First-principles data

Formula  Space group  Functional  Remark  net magnetization [μB/atom]
orthorhombic Al1 Fe1 Ga2  #63  DFT (r2SCAN)  -  0.2
HfCuAg2  Pmmn  DFT (r2SCAN)  -  0.0
trigonal B1 Co1 Te3  #164  r2SCAN+rVV10  -  0.0
tetragonal K1 O2 Sc1  #122  DFT (r2SCAN)  -  0.0
Ca4As6O19  I23  DFT (r2SCAN)  -  0.0
monoclinic Ca1 Ru1 Sb2 Te6  #6  DFT (r2SCAN)  -  0.0
monoclinic Ir2 Ni2 S5  #13  r2SCAN+rVV10  -  0.0
cubic Pt1 Rh1 Zn2  #225  DFT (r2SCAN)  -  0.0
monoclinic Cs1 Fe12 O48 Si16  #5  r2SCAN+U+rVV10  -  0.0
orthorhombic Ca1 N4 W1 Zr1  #62  DFT (r2SCAN)  -  0.0
monoclinic Cl2 Mo5 O14  #4  r2SCAN+rVV10  -  0.0
tetragonal Co1 Ni1 Y2  #109  DFT (r2SCAN)  -  0.0
orthorhombic Pd3 V2  #71  DFT (r2SCAN)  -  0.0
monoclinic Li7 O3  #10  DFT (r2SCAN)  -  0.0
rhombohedral Hg6 S6 Ti1 V2  #148  DFT (r2SCAN)  the magnetic order is undecided  0.0
La2Pd2S5  Cmcm  r2SCAN+rVV10  -  0.0